A surface O atom (bonded to H and Si, and to Al of the adsorbate; level with the adsorbate-free surface's top heavy atom) beside the adsorbed product of the step O-AlCl2* + NH3 → O-AlCl(NH2)* + HCl (earlier: AlCl3 monomer binds at O-H and loses Cl as HCl) on (101) surface of α-cristobalite SiO2 with a single-silanol density of 4.9 nm⁻² (coverage = 0.61/nm2) was studied in HSE06 ΔSCF on r2SCAN+rVV10 geometries (remark: its lab check passed, but had no case like this; the product may have lower forms), where its core-level O 1s binding energy (from the vacuum level of the adsorbate-free surface, calibrated to one measured line) equals 540.44 eV and its core-level O 1s binding-energy shift (relative to the substrate's own line) equals 2.49 eV.